Simulation summary

* TaGe2 (P6222), +1.5% uniaxial strain along [0001]: optB88-vdW (remark: doubtful) E_strained − E_unstrained 3.787 meV per atom